First-principles data

We ran DD-PBE0 on HSE06 geometries on a defect pair of a H interstitial defect and an Y atom occupying a Zr lattice site in monoclinic ZrO2 (P2_1/c) (charge -1, spin 1/2, about C1 symmetry, nucleus: Zr with 7 O at 2.03 to 2.29 Å, 3.32 Å from the atom with the most spin) (remark: hardly checked against measurements for such a metal; this charge is never the stable one; much of the isotropic part may be the PAW potential's error; the isotropic part is numerically unsure by about 3 MHz; the orbital term is left out, and may be large; the isotropic part lacks core polarization) and found that its ⁹¹Zr Fermi contact term A_iso is 9.78 MHz.
We ran r2SCAN on HSE06 geometries on a defect pair of a Ti atom occupying a Hf lattice site and a La atom occupying a Hf lattice site in ordered Hf0.5Zr0.5O2 (Pc) (polar orthorhombic phase, Hf and Zr in alternate (001) planes, charge 0, spin 1/2, about C1 symmetry, nucleus: Zr with 7 O at 2.03 to 2.24 Å, 3.21 Å from the atom with the most spin) (remark: hardly checked against measurements for such a metal; a lower, rearranged state exists; the isotropic part is numerically unsure by about 3 MHz; the isotropic part lacks core polarization; in a test radical the isotropic part was over 25% off the all-electron value) and found that its ⁹¹Zr Fermi contact term A_iso is 3.17 MHz.
We ran hybrid DFT (HSE06) on a defect pair of a N atom occupying an O lattice site and a F atom occupying an O lattice site in zircon (ZrSiO4) (charge +1, spin 1/2, about Cs symmetry, nucleus: Zr with 6 O at 2.07 to 2.25 Å, 1 N at 2.22 Å and 1 F at 2.61 Å, 2.22 Å from the atom with the most spin) (remark: the isotropic part is numerically unsure by about 3 MHz; the isotropic part lacks core polarization) and found that its ⁹¹Zr Fermi contact term A_iso is 14.4 MHz.